First-principles data

Within RPBE on r2SCAN geometries, Rh on Ti's site in amorphous Ti42Si8N50 (mean over sites) (remark: not checked against measurements; a learned potential made the glass; some hops don't start from their lowest state; sites were chosen for an easy hop of the host's atom) is found to have a migration barrier into a neighboring Ti vacancy of 0.92 eV.
Pd on Ti's site in amorphous TiN (mean over sites) was studied in PBEsol on r2SCAN geometries (remark: not checked against measurements; a learned potential made the glass; some hops end in hardly any well; sites were chosen for an easy hop of the host's atom), where its migration barrier into a neighboring Ti vacancy equals 0.49 eV and its vacancy-hop activation energy relative to Ti self-diffusion (migration barrier difference minus binding energy) equals -0.71 eV.